Simulation summary

Ir growth on Ir(111) by thermal ALD, half-cycle A: IrCl(CO)₃, half-cycle B: HCOOH (doses: 10 Pa for 2 s then 100 Pa for 10 s, with 5 s purges) was studied in a mean-field microkinetic model on RPBE//rev-vdW-DF2 (worse than guessing on published processes) (remark: this model missed its lab check; the model has no sink for the precursor's carbon, so any that stays limits growth; no growth of Ir; that may be false, as this functional puts deposition too far uphill), where its net Ir loading per cycle at T = 100 °C equals 0.00 atoms/nm².